According to HSE06-D3(BJ)//r2SCAN+rVV10, RuO4 adsorbed on pristine amorphous Al2O3 (in-plane cell area 1.11 nm²) (remark: not checked against measurements; one patch of a glass that a learned potential made) has a molecular adsorption energy (negative if bound) of -1.43 eV.
According to PBEsol on HSE06 geometries, a substitutional copper atom (Cu(Si)) in diamond cubic Si in #227 (charge -2, spin 1/2, about Cs symmetry, nucleus: Si with 4 Si at 2.36 Å, 7.54 Å from the atom with the most spin, mean of 2 alike) has a net spin on the atom (in its Voronoi cell) of 0.020 electrons.
At the RPBE + transition-state theory with a kT/h prefactor level, an O vacancy near the interface of nitrided SiO2 on Si(001) (0.2 Å into the amorphous SiO2 from interface 1, total charge 0, reaction: Si-Si + H2 → Si-H + H-Si) (remark: one path at one site in one model; an end point may not be fully relaxed; not checked against measurements) shows a log10 of the zero-point-corrected forward rate per second (at 125 °C) of -3.0, a log10 of the zero-point-corrected forward rate per second (at 400 °C) of 3.7, a log10 of the zero-point-corrected reverse rate per second (at 125 °C) of -4.7 and a log10 of the zero-point-corrected reverse rate per second (at 400 °C) of 2.7.
According to ωB97M-V/C-PCM//B3LYP-D4, Si-Si bond cleavage in SiH(SiH3)(OH)-SiH3 (a cluster model of silicon) by HF2⁻ in aqueous solution (with 3 extra explicit water molecules and 1 M etchant, via an associative route) (remark: this method missed its lab check) has a Gibbs energy of the reactant complex relative to the separated reactants (25 °C) of 22.4 kJ/mol, a Gibbs energy of the first transition state relative to the separated reactants (Si-F forms and 2 H transfers, 25 °C) of 53.7 kJ/mol, a Gibbs energy of the first intermediate relative to the separated reactants (adduct, 25 °C) of 29.6 kJ/mol, a Gibbs energy of the second transition state relative to the separated reactants (Si-Si breaks, 25 °C) of 61.5 kJ/mol, a Gibbs energy of the second intermediate relative to the separated reactants (with the bond broken and a new group on the center, 25 °C) of 56.2 kJ/mol and a Gibbs energy of the third transition state relative to the separated reactants (2 H transfers, 25 °C) of 60.3 kJ/mol.